We ran r²SCAN on interstitial H in amorphous InGaZnO4 (cooled at 3 K/ps) (charge -1, as a hydroxyl whose O is bonded to Ga at 1.96 Å, Ga at 2.00 Å, with the next O 2.19 Å from H) (remark: a learned potential made the glass; this method's wavenumbers just missed their lab check) and found that its O-H stretching vibration wavenumber without anharmonic correction is 3615 1/cm, its d(O–H) is 0.971 angstrom and its Bader atomic charge of H is 0.58 e.

We ran r²SCAN on interstitial H in amorphous In-Ga-Zn oxide (In:Ga:Zn = 2:2:1) (charge -1, as a hydroxyl whose O is bonded to Zn at 1.99 Å, Ga at 2.05 Å, In at 2.24 Å, with the next O 1.77 Å from H) (remark: a learned potential made the glass; this method's wavenumbers just missed their lab check) and found that its O-H stretching vibration wavenumber without anharmonic correction is 3406 1/cm, its d(O–H) is 0.977 angstrom and its Bader atomic charge of H is 0.58 e.

When H interstitial in amorphous In-Ga-Zn-O (In:Ga:Zn = 1:3:2) (q = +1, H attached to an O that binds Ga at 1.91 Å and 1.94 Å, with the second-nearest O 1.67 Å from H) is calculated with r²SCAN (remark: a learned potential made the glass; this method's wavenumbers just missed their lab check), the O-H stretching vibration wavenumber without anharmonic correction is 3069 1/cm, the d(O–H) is 0.997 angstrom and the Bader atomic charge of H is 0.63 e.

When H interstitial in amorphous In-Ga-Zn-O (In:Ga:Zn = 4:2:3) (q = +1, H attached to an O that binds In at 2.08 Å, In at 2.18 Å and Zn at 2.27 Å, with the second-nearest O 1.5 Å from H) is calculated with r²SCAN (remark: a learned potential made the glass; this method's wavenumbers just missed their lab check), the O-H stretching vibration wavenumber without anharmonic correction is 2817 1/cm, the d(O–H) is 1.010 angstrom and the Bader atomic charge of H is 0.64 e.

We ran r²SCAN on interstitial H in non-crystalline In-Ga oxide of metal ratio In:Ga = 1:1 (charge +1 (hydroxyl), O–In bond lengths 2.18, 2.18 and 2.39 Å, H to next O 1.96 Å) (remark: a learned potential made the glass; this method's wavenumbers just missed their lab check) and found that its O-H stretching vibration wavenumber without anharmonic correction is 3542 1/cm, its d(O–H) is 0.976 angstrom and its Bader atomic charge of H is 0.60 e.

When interstitial H in non-crystalline In-Ga oxide of metal ratio In:Ga = 2:1 (charge +1 (hydroxyl), O–In bond lengths 2.09, 2.14 and 2.55 Å, H to next O 1.8 Å) is calculated with r²SCAN (remark: a learned potential made the glass; this method's wavenumbers just missed their lab check), the O-H stretching vibration wavenumber without anharmonic correction is 3223 1/cm, the d(O–H) is 0.992 angstrom and the Bader atomic charge of H is 0.62 e.

We ran r²SCAN on interstitial H in amorphous In-Ga-Zn oxide (In:Ga:Zn = 1:1:2) (charge +1, as a hydroxyl whose O is bonded to Ga at 1.90 Å, In at 2.31 Å, with the next O 1.82 Å from H) (remark: a learned potential made the glass; this method's wavenumbers just missed their lab check) and found that its O-H stretching vibration wavenumber without anharmonic correction is 3292 1/cm, its d(O–H) is 0.989 angstrom and its Bader atomic charge of H is 0.62 e.

We ran r²SCAN on interstitial H in non-crystalline In-Zn oxide of metal ratio In:Zn = 5:1 (charge -1 (hydroxyl), O–In bond lengths 2.19, 2.24 and 2.32 Å, H to next O 1.67 Å) (remark: a learned potential made the glass; this method's wavenumbers just missed their lab check) and found that its O-H stretching vibration wavenumber without anharmonic correction is 2888 1/cm, its d(O–H) is 1.008 angstrom and its Bader atomic charge of H is 0.60 e.

When H interstitial in amorphous In-Ga-Zn-O (In:Ga:Zn = 5:1:3) (charge +1, hydroxyl O bonded to Zn at 2.10 Å and In at 2.16 and 2.23 Å, next O at 2.06 Å from H) is calculated with r²SCAN (remark: a learned potential made the glass; this method's wavenumbers just missed their lab check), the O-H stretching vibration wavenumber without anharmonic correction is 3510 1/cm, the d(O–H) is 0.977 angstrom and the Bader atomic charge of H is 0.59 e.

We ran r²SCAN on interstitial H in amorphous In-Zn oxide (In:Zn = 1:1) (charge +1, as a hydroxyl whose O is bonded to Zn at 2.13 Å, In at 2.24 Å, In at 2.40 Å, with the next O 1.7 Å from H) (remark: a learned potential made the glass; this method's wavenumbers just missed their lab check) and found that its O-H stretching vibration wavenumber without anharmonic correction is 3200 1/cm, its d(O–H) is 0.990 angstrom and its Bader atomic charge of H is 0.59 e.

When H interstitial in amorphous In-Sn-Zn-O (In:Sn:Zn = 3:1:2) (charge +1, hydroxyl O bonded to Zn at 2.05 Å and In at 2.25 and 2.27 Å, next O at 2.45 Å from H) is calculated with r²SCAN (remark: a learned potential made the glass; this method's wavenumbers just missed their lab check), the O-H stretching vibration wavenumber without anharmonic correction is 3718 1/cm, the d(O–H) is 0.968 angstrom and the Bader atomic charge of H is 0.58 e.

When H at an interstitial site in a-Ga2O3 (q = +1, H attached to an O that binds Ga at 1.92 Å and 1.93 Å, with the second-nearest O 2.42 Å from H) is calculated with r²SCAN (remark: a learned potential made the glass; this method's wavenumbers just missed their lab check), the O-H stretching vibration wavenumber without anharmonic correction is 3701 1/cm, the d(O–H) is 0.968 angstrom and the Bader atomic charge of H is 0.62 e.

We ran r²SCAN on H interstitial in amorphous In-Ga-Zn-O (In:Ga:Zn = 2:1:2) (q = +1, H attached to an O that binds Zn at 1.96 Å, Zn at 2.01 Å and In at 2.28 Å, with the second-nearest O 1.97 Å from H) (remark: a learned potential made the glass; this method's wavenumbers just missed their lab check) and found that its O-H stretching vibration wavenumber without anharmonic correction is 3422 1/cm, its d(O–H) is 0.981 angstrom and its Bader atomic charge of H is 0.61 e.

When interstitial H in amorphous In-Ga-Zn oxide (In:Ga:Zn = 1:1:4) (charge -1, as a hydroxyl whose O is bonded to Ga at 1.87 Å, Zn at 2.10 Å, Zn at 2.25 Å, with the next O 1.82 Å from H) is calculated with r²SCAN (remark: a learned potential made the glass; this method's wavenumbers just missed their lab check), the O-H stretching vibration wavenumber without anharmonic correction is 3301 1/cm, the d(O–H) is 0.986 angstrom and the Bader atomic charge of H is 0.62 e.

We ran r²SCAN on interstitial H in non-crystalline Ga-Zn oxide of metal ratio Ga:Zn = 2:1 (charge -1, hydroxyl configuration, O coordinated to Ga at 1.91 Å and Zn at 1.98 Å, second-nearest O to H at 2.1 Å) (remark: a learned potential made the glass; this method's wavenumbers just missed their lab check) and found that its O-H stretching vibration wavenumber without anharmonic correction is 3720 1/cm, its d(O–H) is 0.966 angstrom and its Bader atomic charge of H is 0.57 e.

We ran r²SCAN on interstitial H in non-crystalline Sn-Zn oxide of metal ratio Sn:Zn = 1:2 (hydroxyl O bridging two Zn at 1.95 and 2.31 Å and one Sn at 2.00 Å, 1.59 Å between H and the next-closest O, defect in the +1 state) (remark: a learned potential made the glass; this method's wavenumbers just missed their lab check) and found that its O-H stretching vibration wavenumber without anharmonic correction is 2994 1/cm, its d(O–H) is 0.998 angstrom and its Bader atomic charge of H is 0.63 e.

When interstitial H in non-crystalline Ga-Zn oxide of metal ratio Ga:Zn = 1:1 (charge +1, hydroxyl configuration, O coordinated to Ga at 1.83 Å and Zn at 2.00 Å, second-nearest O to H at 1.46 Å) is calculated with r²SCAN (remark: a learned potential made the glass; this method's wavenumbers just missed their lab check), the O-H stretching vibration wavenumber without anharmonic correction is 2378 1/cm, the d(O–H) is 1.035 angstrom and the Bader atomic charge of H is 0.62 e.

We ran r²SCAN on interstitial H in amorphous In-Zn oxide (In:Zn = 2:1) (charge -1, as a hydroxyl whose O is bonded to In at 2.13 Å, In at 2.22 Å, with the next O 1.71 Å from H) (remark: a learned potential made the glass; this method's wavenumbers just missed their lab check) and found that its O-H stretching vibration wavenumber without anharmonic correction is 3183 1/cm, its d(O–H) is 0.991 angstrom and its Bader atomic charge of H is 0.61 e.

When H interstitial in amorphous In-Ga-Zn-O (In:Ga:Zn = 3:2:1) (charge -1 (hydroxyl), O–Zn bond lengths 2.01, 2.09 and 2.40 Å, H to next O 2.2 Å) is calculated with r²SCAN (remark: a learned potential made the glass; this method's wavenumbers just missed their lab check), the O-H stretching vibration wavenumber without anharmonic correction is 3727 1/cm, the d(O–H) is 0.965 angstrom and the Bader atomic charge of H is 0.57 e.

When interstitial H in amorphous In-Ga-Zn oxide (In:Ga:Zn = 3:1:2) (charge +1, as a hydroxyl whose O is bonded to Ga at 1.86 Å, In at 2.11 Å, with the next O 1.53 Å from H) is calculated with r²SCAN (remark: a learned potential made the glass; this method's wavenumbers just missed their lab check), the O-H stretching vibration wavenumber without anharmonic correction is 2718 1/cm, the d(O–H) is 1.015 angstrom and the Bader atomic charge of H is 0.63 e.

We ran r²SCAN on interstitial H in amorphous Ga-Zn oxide (Ga:Zn = 1:2) (charge -1, as a hydroxyl whose O is bonded to Zn at 2.06 Å, Zn at 2.10 Å, Zn at 2.12 Å, with the next O 1.66 Å from H) (remark: a learned potential made the glass; this method's wavenumbers just missed their lab check) and found that its O-H stretching vibration wavenumber without anharmonic correction is 2923 1/cm, its d(O–H) is 1.006 angstrom and its Bader atomic charge of H is 0.61 e.

When interstitial H in amorphous In2O3 (charge -1, as a hydroxyl whose O is bonded to In at 2.20 Å, In at 2.24 Å, In at 2.35 Å, with the next O 1.82 Å from H) is calculated with r²SCAN (remark: a learned potential made the glass; this method's wavenumbers just missed their lab check), the O-H stretching vibration wavenumber without anharmonic correction is 3255 1/cm, the d(O–H) is 0.990 angstrom and the Bader atomic charge of H is 0.62 e.

We ran r²SCAN on H interstitial in amorphous In-Ga-Zn-O (In:Ga:Zn = 2:3:1) (q = +1, H attached to an O that binds Ga at 2.02 Å, Ga at 2.06 Å and Zn at 2.06 Å, with the second-nearest O 1.95 Å from H) (remark: a learned potential made the glass; this method's wavenumbers just missed their lab check) and found that its O-H stretching vibration wavenumber without anharmonic correction is 3387 1/cm, its d(O–H) is 0.985 angstrom and its Bader atomic charge of H is 0.63 e.

We ran r²SCAN on interstitial H in non-crystalline In-Sn oxide of metal ratio In:Sn = 9:1 (hydroxyl O bridging two In at 2.24 and 2.47 Å and one Sn at 2.29 Å, 2.29 Å between H and the next-closest O, defect in the +1 state) (remark: a learned potential made the glass; this method's wavenumbers just missed their lab check) and found that its O-H stretching vibration wavenumber without anharmonic correction is 3583 1/cm, its d(O–H) is 0.976 angstrom and its Bader atomic charge of H is 0.59 e.

We ran r²SCAN on interstitial H in amorphous In-Ga-Zn oxide (In:Ga:Zn = 4:1:1) (charge -1, as a hydroxyl whose O is bonded to In at 2.14 Å, In at 2.21 Å, with the next O 1.81 Å from H) (remark: a learned potential made the glass; this method's wavenumbers just missed their lab check) and found that its O-H stretching vibration wavenumber without anharmonic correction is 3340 1/cm, its d(O–H) is 0.985 angstrom and its Bader atomic charge of H is 0.60 e.

When H interstitial in amorphous In-Ga-Zn-O (In:Ga:Zn = 1:3:6) (charge +1 (hydroxyl), O–Zn bond lengths 1.94, 2.01 and 2.15 Å, H to next O 1.78 Å) is calculated with r²SCAN (remark: a learned potential made the glass; this method's wavenumbers just missed their lab check), the O-H stretching vibration wavenumber without anharmonic correction is 3169 1/cm, the d(O–H) is 0.994 angstrom and the Bader atomic charge of H is 0.62 e.

We ran r²SCAN on interstitial H in non-crystalline In-Zn oxide of metal ratio In:Zn = 1:5 (charge +1 (hydroxyl), O–Zn bond lengths 2.05, 2.14 and 2.17 Å, H to next O 2.4 Å) (remark: a learned potential made the glass; this method's wavenumbers just missed their lab check) and found that its O-H stretching vibration wavenumber without anharmonic correction is 3644 1/cm, its d(O–H) is 0.971 angstrom and its Bader atomic charge of H is 0.55 e.

When interstitial H in amorphous In-Ga-Zn oxide (In:Ga:Zn = 2:1:1) (charge +1, as a hydroxyl whose O is bonded to In at 2.20 Å, In at 2.29 Å, In at 2.34 Å, with the next O 1.73 Å from H) is calculated with r²SCAN (remark: a learned potential made the glass; this method's wavenumbers just missed their lab check), the O-H stretching vibration wavenumber without anharmonic correction is 3109 1/cm, the d(O–H) is 0.997 angstrom and the Bader atomic charge of H is 0.62 e.

When H interstitial in amorphous In-Ga-Zn-O (In:Ga:Zn = 10:1:1) (charge +1 (hydroxyl), O–In bond lengths 2.13, 2.25 and 2.34 Å, H to next O 1.6 Å) is calculated with r²SCAN (remark: a learned potential made the glass; this method's wavenumbers just missed their lab check), the O-H stretching vibration wavenumber without anharmonic correction is 2838 1/cm, the d(O–H) is 1.008 angstrom and the Bader atomic charge of H is 0.62 e.

We ran r²SCAN on H interstitial in amorphous In-Ga-Zn-O (In:Ga:Zn = 5:1:6) (charge -1, as a hydroxyl whose O is bonded to Zn at 2.15 Å, Zn at 2.20 Å, In at 2.25 Å, In at 2.61 Å, with the next O 1.63 Å from H) (remark: a learned potential made the glass; this method's wavenumbers just missed their lab check) and found that its O-H stretching vibration wavenumber without anharmonic correction is 3066 1/cm, its d(O–H) is 0.998 angstrom and its Bader atomic charge of H is 0.60 e.

When H interstitial in amorphous In-Ga-Zn-O (In:Ga:Zn = 2:1:3) (q = -1, H attached to an O that binds Zn at 1.95 Å, Zn at 2.03 Å and In at 2.40 Å, with the second-nearest O 2.23 Å from H) is calculated with r²SCAN (remark: a learned potential made the glass; this method's wavenumbers just missed their lab check), the O-H stretching vibration wavenumber without anharmonic correction is 3670 1/cm, the d(O–H) is 0.970 angstrom and the Bader atomic charge of H is 0.59 e.

When interstitial H in non-crystalline In-Ga oxide of metal ratio In:Ga = 1:5 (charge +1, hydroxyl configuration, O coordinated to Ga at 1.84 Å and In at 2.15 Å, second-nearest O to H at 1.71 Å) is calculated with r²SCAN (remark: a learned potential made the glass; this method's wavenumbers just missed their lab check), the O-H stretching vibration wavenumber without anharmonic correction is 3287 1/cm, the d(O–H) is 0.987 angstrom and the Bader atomic charge of H is 0.61 e.